First-principles data

crystal & space group & case & method & remark & result \\
\hline
Hf$_{2}$TaCo$_{9}$ & R-3m & - & PET-OMat-S (machine-learned potential) & - & elastic tensor component C$_{44}$ 75.54 GPa; Poisson's ratio (Hill) 0.303; longitudinal acoustic velocity (polycrystalline average) 4.966 km/s; transverse sound velocity v$_{t}$ of the polycrystalline aggregate 2.639 km/s; Debye temperature from elastic constants 376.6 K \\
CdZrN$_{2}$ & I4$_{1}$/amd & - & PET-OMat-S (machine-learned potential) & - & elastic tensor component C$_{44}$ 90.09 GPa; Poisson's ratio (Hill) 0.304; longitudinal acoustic velocity (polycrystalline average) 6.093 km/s; transverse sound velocity v$_{t}$ of the polycrystalline aggregate 3.235 km/s; Debye temperature from elastic constants 456.0 K \\
Zr$_{2}$Sn & P6$_{3}$/mmc & with the lattice vectors of Ti$_{2}$Sn & PBEsol & - & elastic tensor component C$_{44}$ 76.16 GPa; Poisson's ratio (Hill) 0.319; longitudinal acoustic velocity (polycrystalline average) 6.256 km/s; transverse sound velocity v$_{t}$ of the polycrystalline aggregate 3.224 km/s; Debye temperature from elastic constants 412.4 K \\
Sr$_{7}$Bi$_{3}$O$_{2}$ & I4/mmm & - & MACE-MPA-0 (machine-learned potential) & - & elastic tensor component C$_{44}$ 16.23 GPa; Poisson's ratio (Hill) 0.282; longitudinal acoustic velocity (polycrystalline average) 3.249 km/s; transverse sound velocity v$_{t}$ of the polycrystalline aggregate 1.791 km/s; Debye temperature from elastic constants 189.3 K \\
W$_{4}$Mn$_{3}$ & R-3m & - & SevenNet-0 (machine-learned potential) & - & elastic tensor component C$_{44}$ 23.89 GPa; Poisson's ratio (Hill) 0.439; longitudinal acoustic velocity (polycrystalline average) 4.265 km/s; transverse sound velocity v$_{t}$ of the polycrystalline aggregate 1.405 km/s; Debye temperature from elastic constants 194.8 K \\
CrPt4NiP & P4/mmm & - & PET-OMat-S (machine-learned potential) & - & elastic tensor component C$_{44}$ 57.05 GPa; Poisson's ratio (Hill) 0.337; longitudinal acoustic velocity (polycrystalline average) 4.322 km/s; transverse sound velocity v$_{t}$ of the polycrystalline aggregate 2.143 km/s; Debye temperature from elastic constants 293.1 K \\
zinc nitride & P6$_{3}$/mmc & - & LDA & - & elastic tensor component C$_{44}$ 65.41 GPa; Poisson's ratio (Hill) 0.328; longitudinal acoustic velocity (polycrystalline average) 6.209 km/s; transverse sound velocity v$_{t}$ of the polycrystalline aggregate 3.145 km/s; Debye temperature from elastic constants 469.4 K \\
HfNbCSn & P-3m1 & - & PET-OMAD-S (machine-learned potential) & - & elastic tensor component C$_{44}$ 95.08 GPa; Poisson's ratio (Hill) 0.266; longitudinal acoustic velocity (polycrystalline average) 4.917 km/s; transverse sound velocity v$_{t}$ of the polycrystalline aggregate 2.775 km/s; Debye temperature from elastic constants 362.8 K \\
Ir$_{3}$Si$_{4}$ & R-3m & - & MACE-MPA-0 (machine-learned potential) & - & elastic tensor component C$_{44}$ 98.66 GPa; Poisson's ratio (Hill) 0.370; longitudinal acoustic velocity (polycrystalline average) 5.101 km/s; transverse sound velocity v$_{t}$ of the polycrystalline aggregate 2.318 km/s; Debye temperature from elastic constants 312.5 K \\
Zr$_{3}$Fe$_{2}$Cu & P4/mmm & - & MACE-MPA-0 (machine-learned potential) & - & elastic tensor component C$_{44}$ 32.25 GPa; Poisson's ratio (Hill) 0.355; longitudinal acoustic velocity (polycrystalline average) 4.768 km/s; transverse sound velocity v$_{t}$ of the polycrystalline aggregate 2.261 km/s; Debye temperature from elastic constants 297.1 K \\
Cu3Au-type Ni$_{3}$Sn & - & - & PBEsol & - & elastic tensor component C$_{44}$ 109.7 GPa; Poisson's ratio (Hill) 0.298; longitudinal acoustic velocity (polycrystalline average) 5.590 km/s; transverse sound velocity v$_{t}$ of the polycrystalline aggregate 3.001 km/s; Debye temperature from elastic constants 430.6 K \\
SrAgIn & P-62m & - & PET-MAD-S 1.6 (machine-learned potential) & - & elastic tensor component C$_{44}$ 27.75 GPa; Poisson's ratio (Hill) 0.281; longitudinal acoustic velocity (polycrystalline average) 3.208 km/s; transverse sound velocity v$_{t}$ of the polycrystalline aggregate 1.770 km/s; Debye temperature from elastic constants 195.3 K \\
CaAuHg$_{3}$ & I4mm & - & PET-OMat-S (machine-learned potential) & - & elastic tensor component C$_{44}$ 10.86 GPa; Poisson's ratio (Hill) 0.387 \\
NbCoSi & R-3m & - & PBEsol & - & elastic tensor component C$_{44}$ 82.60 GPa; Poisson's ratio (Hill) 0.321; longitudinal acoustic velocity (polycrystalline average) 6.567 km/s; transverse sound velocity v$_{t}$ of the polycrystalline aggregate 3.372 km/s; Debye temperature from elastic constants 456.9 K \\
Ca$_{2}$Nb$_{2}$Ni$_{11}$Pd & I4/mmm & - & SevenNet-0 (machine-learned potential) & - & elastic tensor component C$_{44}$ 52.30 GPa; Poisson's ratio (Hill) 0.348; longitudinal acoustic velocity (polycrystalline average) 4.766 km/s; transverse sound velocity v$_{t}$ of the polycrystalline aggregate 2.302 km/s; Debye temperature from elastic constants 322.2 K \\
VMnGaC & P6$_{3}$mc & - & MACE-MPA-0 (machine-learned potential) & - & elastic tensor component C$_{44}$ 108.8 GPa; Poisson's ratio (Hill) 0.261; longitudinal acoustic velocity (polycrystalline average) 6.608 km/s; transverse sound velocity v$_{t}$ of the polycrystalline aggregate 3.760 km/s; Debye temperature from elastic constants 553.0 K \\
LiRuO$_{3}$ & R-3c & - & SevenNet-l3i5 (machine-learned potential) & - & elastic tensor component C$_{44}$ 57.12 GPa; Poisson's ratio (Hill) 0.350; longitudinal acoustic velocity (polycrystalline average) 6.961 km/s; transverse sound velocity v$_{t}$ of the polycrystalline aggregate 3.346 km/s; Debye temperature from elastic constants 517.6 K \\
ordered ScTiP$_{0.5}$Sb$_{0.5}$ & I4mm & - & SevenNet-l3i5 (machine-learned potential) & - & elastic tensor component C$_{44}$ 38.86 GPa; Poisson's ratio (Hill) 0.296; longitudinal acoustic velocity (polycrystalline average) 5.405 km/s; transverse sound velocity v$_{t}$ of the polycrystalline aggregate 2.908 km/s; Debye temperature from elastic constants 361.1 K \\
KB$_{2}$SbO$_{6}$ & R-3 & - & SevenNet-0 (machine-learned potential) & - & elastic tensor component C$_{44}$ 15.92 GPa; Poisson's ratio (Hill) 0.246; longitudinal acoustic velocity (polycrystalline average) 5.112 km/s; transverse sound velocity v$_{t}$ of the polycrystalline aggregate 2.967 km/s; Debye temperature from elastic constants 416.1 K \\
MnNiSe$_{2}$O$_{8}$ & P-3m1 & - & MACE-MPA-0 (machine-learned potential) & not the ground state & elastic tensor component C$_{44}$ 17.19 GPa; Poisson's ratio (Hill) 0.365; longitudinal acoustic velocity (polycrystalline average) 5.383 km/s; transverse sound velocity v$_{t}$ of the polycrystalline aggregate 2.482 km/s; Debye temperature from elastic constants 349.0 K \\
Mg$_{4}$ScAlO$_{7}$ & P6$_{3}$/mmc & - & SevenNet-0 (machine-learned potential) & - & elastic tensor component C$_{44}$ 51.02 GPa; Poisson's ratio (Hill) 0.315; longitudinal acoustic velocity (polycrystalline average) 8.252 km/s; transverse sound velocity v$_{t}$ of the polycrystalline aggregate 4.288 km/s; Debye temperature from elastic constants 630.7 K \\
L12 TiIr3 & Pm-3m & at 2 GPa & HISS+SOC & - & elastic tensor component C$_{44}$ 290.1 GPa; Poisson's ratio (Hill) 0.241; longitudinal acoustic velocity (polycrystalline average) 5.935 km/s; transverse sound velocity v$_{t}$ of the polycrystalline aggregate 3.467 km/s; Debye temperature from elastic constants 476.3 K \\
CoRu$_{2}$Au & P4/mmm & - & PET-OMat-S (machine-learned potential) & - & elastic tensor component C$_{44}$ 113.3 GPa; Poisson's ratio (Hill) 0.332; longitudinal acoustic velocity (polycrystalline average) 4.840 km/s; transverse sound velocity v$_{t}$ of the polycrystalline aggregate 2.427 km/s; Debye temperature from elastic constants 336.2 K \\
Rb4HgP2 & R-3m & - & PET-OMAD-S (machine-learned potential) & - & elastic tensor component C$_{44}$ 4.22 GPa; Poisson's ratio (Hill) 0.312; longitudinal acoustic velocity (polycrystalline average) 2.581 km/s; transverse sound velocity v$_{t}$ of the polycrystalline aggregate 1.349 km/s; Debye temperature from elastic constants 132.8 K \\